Computed values

DFT (PBEsol) gives InAl4BN6 in Cm (remark: doubtful: the cell and its end members may not have kept one structure) an E_mix (ref. InAl5N6 and InB5N6, both Cm) of 100.3 meV/atom.